Relaxed structures from a DFT study of the step MoOCl4 → MoOCl3* + Cl* on bare Mo(110)

They can include metastable forms, forms that only their symmetry keeps from distorting, and reference structures, such as a clean host or a free molecule. Many lattices were held, and may come from another functional. Learned potentials proposed many of the starting structures, and made any amorphous part.

A slab (4 Cl, 65 Mo and 1 O atoms), relaxed in r2SCAN+rVV10 with the first 32 atoms held:
70
Lattice="10.8912 0 0 -3.6304 10.2683 0 0 0 20" pbc="T T F"
Mo 0.908 1.284 4.75
Mo 3.63 1.284 4.75
Mo 6.353 1.284 4.75
Mo 9.076 1.284 4.75
Mo 0 3.851 4.75
Mo 2.723 3.851 4.75
Mo 5.446 3.851 4.75
Mo 8.168 3.851 4.75
Mo -0.908 6.418 4.75
Mo 1.815 6.418 4.75
Mo 4.538 6.418 4.75
Mo 7.261 6.418 4.75
Mo -1.815 8.985 4.75
Mo 0.908 8.985 4.75
Mo 3.63 8.985 4.75
Mo 6.353 8.985 4.75
Mo 0 0 6.973
Mo 2.723 0 6.973
Mo 5.446 0 6.973
Mo 8.168 0 6.973
Mo -0.908 2.567 6.973
Mo 1.815 2.567 6.973
Mo 4.538 2.567 6.973
Mo 7.261 2.567 6.973
Mo -1.815 5.134 6.973
Mo 0.908 5.134 6.973
Mo 3.63 5.134 6.973
Mo 6.353 5.134 6.973
Mo -2.723 7.701 6.973
Mo 0 7.701 6.973
Mo 2.723 7.701 6.973
Mo 5.446 7.701 6.973
Mo 0.893 1.271 9.185
Mo 3.626 1.278 9.235
Mo 6.343 1.289 9.229
Mo 9.077 1.305 9.203
Mo 0.014 3.849 9.212
Mo 2.726 3.844 9.205
Mo 5.448 3.846 9.216
Mo 8.189 3.86 9.185
Mo -0.902 6.418 9.223
Mo 1.826 6.412 9.206
Mo 4.545 6.434 9.17
Mo 7.257 6.419 9.198
Mo -1.825 8.983 9.196
Mo 0.894 8.985 9.215
Mo 3.624 8.997 9.213
Mo 6.352 8.986 9.191
Mo 9.067 5.141 11.307
Mo 6.357 5.165 11.334
Mo 2.734 7.65 11.337
Mo -0.021 7.668 11.315
Mo 5.48 7.657 11.316
Mo 8.154 7.72 11.341
Mo 4.552 10.205 11.333
Mo 7.256 10.248 11.315
Mo 2.701 0.04 11.402
Mo 9.995 2.518 11.406
Mo 1.764 2.579 11.357
Mo 4.617 2.574 11.446
Mo 7.238 2.638 11.401
Mo 0.859 5.166 11.351
Mo 3.63 5.16 11.352
Mo 1.769 10.201 11.406
Cl 3.07 3.602 13.245
Cl 3.41 9.499 13.514
Cl 3.987 0.195 13.641
Mo 6.136 1.602 13.601
Cl 8.538 2.453 13.629
O 5.608 2.774 14.694

A slab (4 Cl, 65 Mo and 1 O atoms), relaxed in rev-vdW-DF2 with the first 32 atoms held:
70
Lattice="10.8912 0 0 -3.6304 10.2683 0 0 0 20" pbc="T T F"
Mo 0.908 1.284 4.75
Mo 3.63 1.284 4.75
Mo 6.353 1.284 4.75
Mo 9.076 1.284 4.75
Mo 0 3.851 4.75
Mo 2.723 3.851 4.75
Mo 5.446 3.851 4.75
Mo 8.168 3.851 4.75
Mo -0.908 6.418 4.75
Mo 1.815 6.418 4.75
Mo 4.538 6.418 4.75
Mo 7.261 6.418 4.75
Mo -1.815 8.985 4.75
Mo 0.908 8.985 4.75
Mo 3.63 8.985 4.75
Mo 6.353 8.985 4.75
Mo 0 0 6.973
Mo 2.723 0 6.973
Mo 5.446 0 6.973
Mo 8.168 0 6.973
Mo -0.908 2.567 6.973
Mo 1.815 2.567 6.973
Mo 4.538 2.567 6.973
Mo 7.261 2.567 6.973
Mo -1.815 5.134 6.973
Mo 0.908 5.134 6.973
Mo 3.63 5.134 6.973
Mo 6.353 5.134 6.973
Mo -2.723 7.701 6.973
Mo 0 7.701 6.973
Mo 2.723 7.701 6.973
Mo 5.446 7.701 6.973
Mo 0.893 1.273 9.188
Mo 3.627 1.278 9.238
Mo 6.346 1.288 9.224
Mo 9.078 1.306 9.202
Mo 0.013 3.847 9.212
Mo 2.729 3.842 9.206
Mo 5.448 3.845 9.217
Mo 8.188 3.859 9.183
Mo -0.905 6.419 9.22
Mo 1.825 6.411 9.205
Mo 4.542 6.433 9.172
Mo 7.257 6.42 9.199
Mo -1.825 8.984 9.197
Mo 0.893 8.983 9.211
Mo 3.622 8.996 9.21
Mo 6.35 8.987 9.193
Mo 9.063 5.144 11.312
Mo 0.85 5.169 11.344
Mo 6.357 5.167 11.338
Mo 2.734 7.649 11.34
Mo -0.026 7.673 11.318
Mo 5.481 7.655 11.32
Mo 8.155 7.72 11.346
Mo 4.543 10.21 11.336
Mo 7.255 10.25 11.324
Mo 2.693 0.042 11.405
Mo 9.998 2.515 11.411
Mo 1.771 2.586 11.366
Mo 4.619 2.561 11.441
Mo 7.247 2.635 11.4
Mo 3.622 5.153 11.358
Mo 1.771 10.198 11.398
Cl 3.124 3.566 13.252
Cl 3.458 9.488 13.535
Cl 4.008 0.154 13.633
Mo 6.158 1.568 13.594
Cl 8.551 2.485 13.622
O 5.633 2.737 14.714

A slab (4 Cl, 65 Mo and 1 O atoms), relaxed in PBEsol with the first 32 atoms held:
70
Lattice="10.8912 0 0 -3.6304 10.2683 0 0 0 20" pbc="T T F"
Mo 0.908 1.284 4.75
Mo 3.63 1.284 4.75
Mo 6.353 1.284 4.75
Mo 9.076 1.284 4.75
Mo 0 3.851 4.75
Mo 2.723 3.851 4.75
Mo 5.446 3.851 4.75
Mo 8.168 3.851 4.75
Mo -0.908 6.418 4.75
Mo 1.815 6.418 4.75
Mo 4.538 6.418 4.75
Mo 7.261 6.418 4.75
Mo -1.815 8.985 4.75
Mo 0.908 8.985 4.75
Mo 3.63 8.985 4.75
Mo 6.353 8.985 4.75
Mo 0 0 6.973
Mo 2.723 0 6.973
Mo 5.446 0 6.973
Mo 8.168 0 6.973
Mo -0.908 2.567 6.973
Mo 1.815 2.567 6.973
Mo 4.538 2.567 6.973
Mo 7.261 2.567 6.973
Mo -1.815 5.134 6.973
Mo 0.908 5.134 6.973
Mo 3.63 5.134 6.973
Mo 6.353 5.134 6.973
Mo -2.723 7.701 6.973
Mo 0 7.701 6.973
Mo 2.723 7.701 6.973
Mo 5.446 7.701 6.973
Mo 4.542 6.434 9.149
Mo 0.893 1.273 9.167
Mo 3.628 1.278 9.214
Mo 6.346 1.287 9.2
Mo 9.079 1.306 9.177
Mo 0.013 3.847 9.19
Mo 2.729 3.843 9.182
Mo 5.448 3.847 9.193
Mo 8.189 3.861 9.161
Mo -0.905 6.419 9.196
Mo 1.825 6.409 9.181
Mo 7.257 6.42 9.176
Mo -1.826 8.984 9.174
Mo 0.893 8.981 9.189
Mo 3.621 8.996 9.187
Mo 6.35 8.988 9.171
Mo 1.773 2.592 11.321
Mo 7.249 2.643 11.348
Mo 9.066 5.145 11.262
Mo 0.852 5.169 11.293
Mo 3.621 5.154 11.31
Mo 6.359 5.17 11.289
Mo 2.733 7.647 11.294
Mo -0.028 7.671 11.268
Mo 5.482 7.654 11.271
Mo 8.155 7.722 11.294
Mo 4.55 10.21 11.285
Mo 7.256 10.251 11.277
Mo 2.694 0.041 11.352
Mo 9.995 2.516 11.36
Mo 4.622 2.561 11.391
Mo 1.769 10.195 11.36
Cl 3.156 3.555 13.165
Cl 3.388 9.477 13.401
Cl 4.005 0.168 13.543
Mo 6.149 1.553 13.515
Cl 8.514 2.441 13.538
O 5.614 2.686 14.655
